DFT results

Calculations on the (102) surface of MgGa2SnAs4 (I-42m) with RPBE yield a RPBE molecular adsorption energy of NH3 of -0.87 eV. Calculations on the (120) surface of Zr2Al3 (Fdd2) with r2SCAN+rVV10 yield a vacuum work function of 4.32 eV. With DFT-r2SCAN, we obtain for MoAlGe (Fdd2) a net magnetic moment μ of 0.00 μB per atom. With DFT-r2SCAN, we obtain for the (11-22) surface of Nb2FeCo3 (P63/mmc) a vacuum work function of 4.29 eV. With DFT-r2SCAN, we obtain for La2Rh6P (Fm-3m) (remark: the magnetic order is undecided) a largest atom-resolved magnetic moment of 0.14 Bohr magnetons, a saturation magnetization of 0.06 T, a magnitude of the spin polarization at the Fermi level of 0.00 % and an energy of the lowest non-ferromagnetic order relative to the ferromagnetic state of 1 meV per magnetic atom. Calculations on a neutral Al vacancy in Gd2PdAl3 (P63/mmc) (Al-rich) with DFT-r2SCAN yield an energy of formation of 2.29 eV. Measurements on Pb2As2O5 (P21/c) find a density of 6.86 g/cm³ (paulmooreite, single crystal). With DFT-r2SCAN, we obtain for Pb2As2O5 (P21/c) a calculated density of 6.69 g/cm^3, an E_hull (compound itself excluded from the hull) of -28 meV atom⁻¹ and an energy of cohesion of 4.20 eV per atom. Calculations on CsCuPdS5 (P21/m) with DFT-HSE06 yield a computed minimum direct energy gap of 2.04 eV. With DFT-HSE06, we obtain for K2Zn2O3 (P21/c) a computed band gap of 3.14 eV. Calculations on wurtzite-derived Mg2SbN3 (Cmc21) with G0W0@r2SCAN (with r2SCAN's spin-orbit coupling added) yield a computed minimum direct band gap (G0W0+SOC) of 3.09 eV and a computed direct QP gap minus fundamental QP gap (G_0W_0, SOC included) of 0.00 eV. With DD-r2SCANH with spin-orbit coupling, we obtain for Rb2SrBr4 (Cmce) a computed band gap of 7.18 eV. With DFT-r2SCAN, we obtain for MgGe(BO3)2 (R-3) a calculated density of 4.10 g/cm^3, an E_hull (compound itself excluded from the hull) of -5 meV atom⁻¹ and an energy of cohesion of 5.95 eV per atom. With DFT-r2SCAN, we obtain for Ba9Nb10O30 (P-1) a net magnetic moment μ of 0.00 μB per atom. With DFT-r2SCAN, we obtain for the (118) surface of Mg7Au2In (I4/mmm) an E_surf of 0.87 J/m². Calculations on AgSbS (Pnma) with r2SCAN+rVV10 yield a G of 10 GPa and a modulus of elasticity of 28 GPa. Calculations on HfTaSi (I4/mmm) with DFT-r2SCAN yield an elongation of the equilibrium morphology of 1, a Wulff shape flatness of 1.06, an average surface energy of the equilibrium crystal shape of 2.295 J/m², an E_form (5 nm NP) of -0.377 eV per atom and an ECS sphericity of 0.93. With r2SCAN+D4, we obtain for BiSb (R3m) an energy barrier for interlayer sliding of 11.72 meV Å⁻² and a sliding barrier ΔE_slide (larger value if there are two inequivalent gaps) of 11.72 meV Å⁻². With r2SCAN, without spin-orbit coupling, over all directions, we obtain for BaSn(BO3)2 (R-3) a CBM effective mass of 0.69 m0. With DFT-HSE06, we obtain for Al4SbP3 (Amm2) a computed band gap of 0.98 eV. Calculations on A15 Ti3Sb with DFT-r2SCAN yield a calculated density of 6.17 g/cm^3, an E_hull (compound itself excluded from the hull) of -31 meV atom⁻¹, an energy of cohesion of 4.59 eV per atom and a N(E_F) of 0.64 per eV per atom. With DFT-r2SCAN, we obtain for the (2-10) surface of Pt2Au13 (P-1) an E_surf of 0.97 J/m². Calculations on LiZn2GaSe4 (I-42m) (atoms: as cut) with G0W0@r2SCAN yield a bandgap calculated with G0W0 of 3.25 eV. With DFT-HSE06, we obtain for CrO(PO4) (P4/n) a computed band gap of 3.38 eV. With DFT-r2SCAN, we obtain for the point defect V_Nb^{0} in NbIrSi (Pnma) (Nb-rich) an energy of formation of 3.38 eV. With r2SCAN+rVV10, we obtain for AgHg8Zn3Se12 (P1) a G of 13 GPa and a modulus of elasticity of 37 GPa. Calculations on the (101) surface of Bi2In4S9 (P21/m) with HSE06, as a correction to r2SCAN+rVV10 yield a HSE06 ionization potential of 5.64 eV and an E_vac − E_CBM (HSE06, most stable face) of 3.11 eV. With r2SCAN+rVV10, we obtain for TiSe2 (R-3m) a ΔH_f of -1.27 eV per atom. Measurements on Ga2S3 (Cc) find a band gap of 3.2 eV. Measurements on Ga2S3 (α) find an optical gap of 3.42 eV (77 K). Calculations on hexagonal Ga2S3 (P61) with DFT-HSE06 yield a computed minimum direct energy gap of 2.93 eV and a computed band gap with SOC of 2.93 eV. Calculations on the (201) surface of witherite (BaCO3) with r2SCAN+rVV10 yield an E_surf of 0.60 J/m². Calculations on Ba2DyCu2CoO7 (Pmmm) with DFT-r2SCAN yield a calculated density of 7.04 g/cm^3, an E_hull (compound itself excluded from the hull) of 32 meV atom⁻¹ and a N(E_F) of 0.17 per eV per atom. Calculations on the (010) surface of Li2ZnSnS4 (Pc) (atoms: as cut) with r2SCAN+rVV10 yield a semilocal ionisation potential IP = E_vac − E_V of 5.99 eV and an electron affinity (semilocal DFT) of 3.28 eV. Calculations on AlSb15Br48 (Cm) with HSE06+D3 yield a net magnetic moment μ of 0.00 μB per atom.